Simulation summary

[PBEsol] SnAs2O7 (P6_3/m, No. 176): enthalpy of formation = -1.4 eV per atom
[r2SCAN+D3(BJ)] C7H5Br2NO2 (P-1, No. 2), [001] axis strained uniaxially by -3%: direction-averaged hole mass mh (harmonic mean) = 2.820 m_0